HSE06 predicts that substitutional Sr on the In site in zinc-blende indium(III) phosphide (net charge -1 e) has an onsite force constant Φ<sub>ii</sub> of the strontium atom along any direction of 7.2 eV/Å².